{"formula": "InGaZnO₄ (amorphous, quench rate = 270 K/ps)", "case": "O atom (bonded to 1 In and 2 Ga at 1.93 to 2.08 Å), quenched sample no. 3, free of defects", "xc": "r2SCAN with semicore states", "remark": "such values missed their lab check; a learned potential made the glass; the sign means little, as η is near 1", "¹⁷O quadrupole coupling C_Q (eQV_zz/h) [MHz]": -4.10}
{"formula": "a-InZnO (In:Zn = 1:3)", "case": "O atom (bonded to 4 Zn; 3.52 Å from the defect) at interstitial H (charge -1; as a hydroxyl; nearest metals Zn at 2.2 Å, Zn at 2.4 Å, Zn at 2.4 Å, Zn at 2.4 Å and Zn at 2.4 Å)", "xc": "r²SCAN", "remark": "such values missed their lab check; a learned potential made the glass; it may ionize in a larger cell; metals trap two of the electrons, and in HSE06 such forms are almost never as stable as charge +1", "¹⁷O quadrupole coupling C_Q (eQV_zz/h) [MHz]": 1.77, "electric field gradient asymmetry parameter": 0.51}
{"formula": "amorphous In-Ga-Zn oxide (In:Ga:Zn = 4:2:3)", "case": "O atom (bonded to 3 Ga at 1.88 to 1.92 Å), defect-free, quenched sample 4", "xc": "LAK on r2SCAN geometries", "remark": "such values missed their lab check; a learned potential made the glass", "¹⁷O quadrupole coupling C_Q (eQV_zz/h) [MHz]": 5.16}
{"formula": "amorphous Ga2O3", "case": "O atom (bonded to 3 Ga; 2.67 Å from the defect) at an O vacancy (charge 0; the missing O was bonded to 3 Ga; nearest metals Ga at 1.3 Å, Ga at 1.8 Å, Ga at 1.9 Å, Ga at 3.2 Å and Ga at 3.4 Å)", "xc": "HSE06 on r2SCAN geometries", "remark": "such values missed their lab check; a learned potential made the glass; includes a lasting rearrangement of the glass", "¹⁷O quadrupole coupling C_Q (eQV_zz/h) [MHz]": 6.41}